Calculated properties

Crystal & Symmetry & Theory & ρλ product along the least favorable axis [×10⁻¹⁶ Ω m²] \\
\hline
orthorhombic TiAs2 & Pnma & r2SCAN & 102 \\